{"formula": "MgZn3S2Se2", "sg": "Pm, monoclinic", "xc": "GGA-PBEsol", "remark": "without LO-TO splitting", "ω_max(Γ) [1/cm]": 348}